{"compound": "Cd4Hg2S3TeSe2", "space_group": "Cm", "system": "-3.6% biaxial strain in the (001) plane", "method": "SG4", "calculated bandgap [eV]": 0.0}